First-principles data

formula  case  method  remark  result
amorphous oxide of In and Ga in the atomic ratio 1:5  Ga atom (bonded to 4 O at 1.84 to 1.88 Å) (the lower in coupling of 2 such), defect-free, quenched sample 6  HSE06 on r2SCAN geometries  such values missed their lab check; a learned potential made the glass  ⁷¹Ga quadrupole coupling constant (C_Q) 9.7 MHz
amorphous Ga-Zn oxide (Ga:Zn = 5:1)  Ga atom (bonded to 4 O; 3.67 Å from the defect) at an O vacancy (charge 0; the missing O was bonded to 3 Ga; nearest metals Ga at 1.5 Å, Ga at 1.6 Å, Ga at 2.1 Å, Ga at 3.6 Å and Ga at 3.7 Å)  r²SCAN  such values missed their lab check; a learned potential made the glass  ⁷¹Ga quadrupole coupling constant (C_Q) 25.0 MHz; quadrupolar asymmetry parameter ηQ 0.42